First-principles data

[DFT-r2SCAN] Ta8B11 (Cmcm), (111) surface: surface energy σ = 2.80 J m-2
[r2SCAN+rVV10] lanthanum bismuth oxide La3BiO (Pm-3m, no. 221), (111) facet: surface energy σ = 0.99 J m-2
[r2SCAN+rVV10] BeSiAsP (22-3) (Cc, no. 9): surface energy σ = 1.30 J m-2
[r2SCAN+rVV10] layered perovskite K2ZnF4 (001): surface energy σ = 0.31 J m-2
[DFT-r2SCAN] Ti5GeSi2 (102) (I4/mcm, no. 140): surface energy σ = 2.03 J m-2
[r2SCAN+rVV10] Ti4Zn2N (Fd-3m), (331) surface: surface energy σ = 2.43 J m-2
[r2SCAN+rVV10] KMo3Te3 (P63/m), (21-30) surface: surface energy σ = 0.34 J m-2
[DFT-r2SCAN] CeCu2In (Fm-3m), (211) surface: surface energy σ = 1.19 J m-2
[r2SCAN+rVV10] lanthanum zirconium oxide La2ZrO5 (Pnma, no. 62), (101) facet: surface energy σ = 1.12 J m-2
[DFT-r2SCAN] PdAu6 (R-3m), (0001) surface: surface energy σ = 1.08 J m-2
[r2SCAN+rVV10] AgGaGeSe4 (I-4), (121) surface: surface energy σ = 0.61 J m-2
[DFT-r2SCAN] Si5O(PO4)6 (R-3), (10-10) surface (remark: perhaps lowered by a distortion): surface energy σ = 1.28 J m-2
[r2SCAN+rVV10] KMgSbTe3 (P21/m), (001) surface: surface energy σ = 0.35 J m-2
[DFT-r2SCAN] intermetallic Fe2Pt5 (010) (C2/c, no. 15): surface energy σ = 1.68 J m-2
[DFT-r2SCAN] D019 MoRh3 (P63/mmc), (30-31) surface: surface energy σ = 2.75 J m-2
[DFT-PBEsol] hafnium indium nitride Hf3InN (Cmcm, no. 63), (023) facet: surface energy σ = 1.99 J m-2